First-principles data

HfZrO<sub>4</sub> (P-1) / r²SCAN (remark: without LO-TO splitting) / maximum zone-center phonon frequency (no LO-TO splitting): 759 1/cm
Sc<sub>2</sub>TiO<sub>5</sub> (Cmc2<sub>1</sub>) / r²SCAN (remark: without LO-TO splitting) / maximum zone-center phonon frequency (no LO-TO splitting): 746 1/cm
BaPaTaO<sub>6</sub> (P312) / r²SCAN (remark: without LO-TO splitting) / maximum zone-center phonon frequency (no LO-TO splitting): 725 1/cm
InGaO3 (R3c) / r²SCAN (remark: without LO-TO splitting) / maximum zone-center phonon frequency (no LO-TO splitting): 657 1/cm
LaSc(BO<sub>3</sub>)<sub>2</sub> (P2<sub>1</sub>/m) / r²SCAN (remark: without LO-TO splitting) / maximum zone-center phonon frequency (no LO-TO splitting): 1391 1/cm
Hf<sub>2</sub>B<sub>2</sub>O<sub>7</sub> (P2<sub>1</sub>/m) / HSE (remark: without LO-TO splitting) / maximum zone-center phonon frequency (no LO-TO splitting): 1154 1/cm